First-principles data

amorphous gallium zinc oxide with an atomic Ga:Zn ratio of 5:1, Ga atom (neighbours O at 1.87, 1.88 and 1.90 Å; nearest metal Ga at 2.86 Å; 1.7 Å from the defect) with the most spin in its sphere at an O vacancy with one H 2.9 Å away (charge 0; as H on metal; the missing O was bonded to 3 Ga; the metals nearest to the vacant site are Ga at 1.7 Å, Ga at 1.8 Å, Ga at 2.2 Å, Ga at 3.4 Å and Ga at 3.4 Å) by r2SCAN (remark: a learned potential made the glass; this form is never the stable one in HSE06) -> s-channel spin population in the atom's projector augmented-wave sphere 0.121 electrons, np↑ − np↓ within the atomic PAW sphere 0.108 electrons, atomic d spin population ρd within the PAW radius 0.011 electrons
amorphous InGaZnO_x (In/Ga/Zn molar ratio 2/3/1), H atom (neighbours Ga at 1.53 Å (which has 3 O); nearest O at 2.33 and 2.36 Å) at an O vacancy holding one H (charge 0; as H on metal; the missing O was bonded to 2 In and 2 Ga; nearest metals Ga at 2.0 Å, In at 2.1 Å, Ga at 2.2 Å, In at 2.2 Å and Zn at 3.4 Å) by LAK on r2SCAN geometries (remark: a learned potential made the glass; it may ionize in a larger cell; this form is never the stable one in HSE06) -> s-channel spin population in the atom's projector augmented-wave sphere 0.016 electrons